Relaxed structures from a DFT study of Mn on Ga's site next to Sc on Ga's site in GaN (P63mc)

They can include metastable forms, forms that only their symmetry keeps from distorting, and reference structures, such as a clean host or a free molecule. Many lattices were held, and may come from another functional. Learned potentials proposed many of the starting structures, and made any amorphous part.

A supercell with the defect (76 Ga, 1 Mn, 78 N and 1 Sc atoms, charge +2, net moment 2 μB), relaxed in HSE06:
156
Lattice="11.1438 -2.7574 5.1846 -1.592 -8.2721 10.3692 6.3679 -5.5148 -10.3692" pbc="T T T"
N 7.954 -6.44 -8.415
Ga 6.363 -7.356 -7.773
N 6.361 -7.353 -5.814
N 9.549 -7.349 -5.82
N 12.735 -7.35 -5.815
N 4.78 -4.597 -5.826
Ga 6.363 -9.194 -5.194
Ga 4.771 -6.43 -5.187
Ga 7.957 -6.436 -5.184
Ga 11.143 -6.437 -5.183
N 6.375 -9.194 -3.222
N 9.553 -9.189 -3.249
N 12.728 -9.193 -3.22
N 15.915 -9.193 -3.226
N 4.775 -6.433 -3.234
N 7.967 -6.442 -3.21
N 11.136 -6.44 -3.21
N 3.211 -3.674 -3.234
N 6.378 -3.678 -3.233
Ga 7.97 -10.106 -2.653
Ga 11.136 -10.109 -2.654
Ga 4.778 -10.115 -2.597
Ga 14.328 -10.112 -2.594
Ga 6.359 -7.353 -2.604
Ga 9.552 -7.367 -2.633
Ga 12.746 -7.351 -2.603
Ga 15.918 -7.354 -2.595
Ga 4.792 -4.593 -2.591
Ga 7.967 -4.588 -2.603
N 6.353 -7.356 -0.65
N 6.38 -12.848 -0.64
N 4.801 -10.11 -0.639
N 8.06 -10.063 -0.614
N 11.043 -10.065 -0.614
N 14.301 -10.111 -0.636
N 9.553 -7.486 -0.556
N 3.177 -7.355 -0.644
N 12.749 -7.356 -0.65
N 4.781 -4.595 -0.637
N 7.974 -4.607 -0.648
N 11.134 -4.605 -0.65
N 3.184 -1.837 -0.64
Ga 7.975 -11.999 0.018
Ga 11.132 -12.002 0.017
Ga 14.328 -11.951 0.002
Ga 4.777 -11.949 0.005
Ga 3.187 -9.189 0.001
Ga 6.341 -9.158 0.017
Mn 9.552 -9.224 -0.041
Ga 12.762 -9.158 0.017
Ga 4.753 -6.424 0.002
Ga 7.885 -6.409 0.009
Ga 11.219 -6.408 0.008
Ga 14.351 -6.424 0
Ga 3.188 -3.674 0.005
Ga 6.369 -3.674 0
Ga 9.554 -3.675 0.006
Ga 1.596 -0.919 0.003
N 9.552 -9.346 1.735
N 11.153 -11.982 1.95
N 1.577 -6.437 1.946
N 7.871 -6.381 1.93
N 11.234 -6.38 1.928
N 9.548 -14.708 1.953
N 7.952 -11.98 1.951
N 4.776 -11.949 1.955
N 14.332 -11.949 1.955
N 3.183 -9.191 1.951
N 6.367 -9.185 1.951
N 12.735 -9.186 1.951
N 4.748 -6.433 1.952
N 3.179 -3.677 1.958
N 6.356 -3.659 1.952
N 9.554 -3.679 1.956
Sc 9.553 -7.362 2.534
Ga 6.347 -12.89 2.599
Ga 9.551 -12.888 2.605
Ga 12.757 -12.89 2.597
Ga 7.898 -10.173 2.579
Ga 11.204 -10.175 2.579
Ga 4.759 -10.116 2.596
Ga 14.34 -10.116 2.593
Ga 3.164 -7.354 2.592
Ga 6.324 -7.337 2.605
Ga 12.779 -7.336 2.605
Ga 1.587 -4.599 2.589
Ga 4.771 -4.592 2.588
Ga 7.94 -4.559 2.599
Ga 11.167 -4.559 2.598
Ga 3.179 -1.84 2.59
Ga 6.363 -1.832 2.596
N 14.334 -15.621 4.547
N 12.744 -12.866 4.544
N 1.59 -10.11 4.542
N 4.779 -10.111 4.544
N 7.971 -10.104 4.513
N 11.13 -10.106 4.512
N 3.179 -7.353 4.548
N 12.739 -7.351 4.548
N 1.587 -4.6 4.548
N 4.778 -4.597 4.547
N 11.148 -4.587 4.548
N 6.37 -12.87 4.55
N 9.555 -12.87 4.55
N 6.364 -7.35 4.55
N 9.552 -7.355 4.591
N 7.96 -4.591 4.551
Ga 3.181 -3.677 5.149
Ga 12.741 -14.706 5.184
Ga 7.963 -11.95 5.179
Ga 11.148 -11.952 5.181
Ga 4.779 -11.949 5.184
Ga 3.185 -9.192 5.182
Ga 6.367 -9.189 5.18
Ga 9.551 -9.193 5.206
Ga 12.731 -9.188 5.18
Ga 1.588 -6.438 5.179
Ga 4.768 -6.435 5.18
Ga 7.954 -6.427 5.199
Ga 11.151 -6.425 5.201
Ga 6.368 -3.674 5.181
Ga 9.554 -3.673 5.188
N 12.736 -14.706 7.136
N 7.962 -11.944 7.129
N 11.143 -11.948 7.131
N 3.19 -9.191 7.136
N 6.372 -9.191 7.131
N 9.548 -9.199 7.145
N 1.599 -6.425 7.148
N 4.774 -6.431 7.149
N 7.954 -6.431 7.148
N 11.143 -6.433 7.149
Ga 9.551 -12.859 7.765
Ga 12.734 -12.868 7.772
Ga 1.6 -10.107 7.775
Ga 4.781 -10.112 7.77
Ga 7.957 -10.111 7.78
Ga 11.139 -10.113 7.78
Ga 3.185 -7.363 7.769
Ga 6.371 -7.356 7.772
Ga 9.55 -7.354 7.772
Ga 0.002 -7.342 7.772
N 4.782 -10.113 9.725
N 7.957 -10.112 9.732
N 11.139 -10.113 9.733
N 3.185 -7.362 9.727
N 9.546 -7.352 9.731
N 6.358 -7.34 9.73
Ga 11.149 -11.946 10.369
Ga 3.186 -9.213 10.37
Ga 6.368 -9.197 10.371
Ga 9.549 -9.191 10.368
N 11.161 -11.928 12.321
N 6.37 -9.199 12.323
N 9.553 -9.19 12.323
Ga 7.964 -10.111 12.962
